Calculated properties

## Si(100)-(2×1) with one OH and one H per dimer, all OH on the same side of the dimer row, reaction O-H* + O-SiH2Cl* → (O)2SiH2* + HCl (later ligand exchange; following O-H* + SiH2Cl2 → O-SiH2Cl* + HCl; the grafted Si is bonded to one O of the surface), surface supercell of 1.18 nm²
transition-state theory on RPBE//r2SCAN+rVV10 results
remark: r2SCAN+rVV10 missed its lab check on barriers
log10 of the rate coefficient for crossing the barrier, in s⁻¹, at 100 °C: -6.3
log10 of the rate coefficient for crossing the barrier, in s⁻¹, at 200 °C: -2.6
log10 of the rate coefficient for crossing the barrier, in s⁻¹, at 300 °C: -0.2
log10 of the rate coefficient for crossing the barrier, in s⁻¹, at 400 °C: 1.5